Calculated properties

Crystal; Theory; Remark; Result
the reaction SiH2CH3* → SiHCH3* + H* on Si-terminated TaSi2(10-12); harmonic transition-state theory on RPBE//rev-vdW-DF2; further bonds break past the saddle; "log10 of the forward rate constant in s⁻¹ (200 °C) 12.9; log10 of the forward rate constant in s⁻¹ (300 °C) 13.0; log10 of the forward rate constant in s⁻¹ (400 °C) 13.0"
reaction AlCpI2* → AlI2* + (Cp)* on Al-terminated γ-TiAl(110); harmonic transition-state theory on rev-vdW-DF2; "this method missed its lab check on barriers; no saddle was found on the path"; "log10 of the forward rate constant in s⁻¹ (200 °C) 5.7; log10 of the forward rate constant in s⁻¹ (300 °C) 7.2; log10 of the forward rate constant in s⁻¹ (400 °C) 8.3; log10 of the backward rate constant in s⁻¹ (300 °C, per site at unit coverages) 4.8; log10 of the reaction probability per collision from the gas (300 °C) 0.0"